{"formula": "AlSb (aluminum antimonide)", "sg": "No. 216", "case": "(001) biaxial strain, ε = -0.8%", "xc": "DFT-PBEsol", "E_strained − E_unstrained [meV/atom]": 0.961, "mean in-plane stress σ_∥ (positive = tensile) [GPa]": -0.661}
{"formula": "Li₂LuBiS₄ (lithium lutetium bismuth sulfide)", "sg": "No. 12", "xc": "revPBE", "average volume per atom [A^3/atom]": 22}